BEEF-vdW on rescaled rev-vdW-DF2 geometries gives interstitial oxygen just below the Ni/Si-terminated (111) surface of NiSi (axes b < a < c, the most weakly bound atom of an adsorbed layer of 10.4 O atoms/nm² (8 per cell), with the others left on the surface, most stable site 2.15 to 4.3 Å deep) (remark: the same calculation in rev-vdW-DF2 missed its lab check on pure metals; the layer reconstructs the surface, and other reconstructions may be lower) an energy relative to adsorbed O of 2.44 eV.
PBEsol on HSE06 geometries gives substitutional Al neighboring an interstitial Ni atom (Al(Si)–Ni(i)) in Si (silicon) (charge 0, spin 1/2, about Cs symmetry, nucleus: Ni with 5 Si at 2.31 to 2.38 Å and 1 Al at 2.36 Å, part of the defect and with the most spin) (remark: not checked against measurements; rough, as it's sensitive to the k-mesh) a nuclear quadrupole coupling constant e²qQ/h of ⁶¹Ni of 3.71 MHz.
HSE06 predicts that Mn_Hf defect in a free-standing 1T-HfSe2 monolayer has a most stable charge state for EF at midgap of -1 e, a maximum stable defect charge q_max of 0.00 e and a most negative thermodynamically stable charge of -2 e.
r2SCAN+rVV10 predicts that MoOCl4/Ir(111), clean surface (coverage 0.98 per nm², intact) (remark: partly dissociated, with a bond stretched by over 18%; at best metastable, as a reacted form is lower in r2SCAN+rVV10) has a net atoms-in-molecules (Bader) charge on the adsorbate of -0.67 e and a ΔΦ of 0.22 eV.